Task: estimate the DD-RSH-CAM result for a Sn substitutional on Pb in AgPb2ClBr4 [No. 12] (substitution level 1/6).
Answer: calculated maximum bandgap in the neighbourhood of the Fermi energy 3.732 eV and calculated energy gap between occupied and unoccupied states 3.732 eV

Task: estimate the HSE result for ordered Hg0.25Zn0.75Se [No. 156].
Answer: cell length a 4.102 Å, c-axis lattice parameter 13.54 Å, mass per unit volume 5.996 g/cm³, avg. NN distance rNN 2.492 Å and shortest interatomic contact 2.466 Å

Task: estimate the GGA-PBEsol result for In3GaSb2As2 [Amm2].
Answer: maximum zone-centre phonon frequency ω_max of the modelled cell 233.4 cm^-1 and ΔE_mix vs. Amm2 In3GaAs4 and Amm2 In3GaSb4 2.603 meV/atom

Task: estimate the DFT-LDA result for TaWSe3Te [No. 44].
Answer: D(E) averaged from about 0.4 eV below to about 0.4 eV above EF 0.440 states/eV per atom

Task: estimate the vdW-DF-cx result for barium cuprate [No. 152].
Answer: D(E) averaged from about 0.4 eV below to about 0.4 eV above EF 0.566 states/eV per atom

Q: What does r²SCAN give for the (100) surface of lanthanum orthovanadate [No. 125] (slab thickness = 8.6 Å)?
A: The IP is 7.2 eV.

Task: estimate the r²SCAN result for a slab cut parallel to the (100) plane of Ni3Ge (around 9 angstroms thick, outermost nickel swapped out for copper).
Answer: electron work function 4.8 eV

Task: estimate the r²SCAN result for Pd2AuAg2In2 [No. 12].
Answer: formation enthalpy -0.3 eV atom⁻¹

Q: What does HSE give for Ba3SrTa2O9 [No. 164]?
A: The calculated band gap is 4.6 eV.

Q: What does HSE give for a freestanding sheet of RuTlOCl4?
A: The D(E) averaged from about 0.4 eV below to about 0.4 eV above EF is 0.317 states/eV per atom.

Task: estimate the HISS result for the (11-20) surface of Na2TiTeO6 [No. 148] (slab thickness = 5.4 Å).
Answer: CBM depth below vacuum 2.8 eV

Task: estimate the WC result for the (100) surface of BaPtPdIn2 [P4/nmm] (9.5 Å film) (remark: doubtful: it includes the strain energy of another functional's geometry).
Answer: surface energy 0.9 J/m^2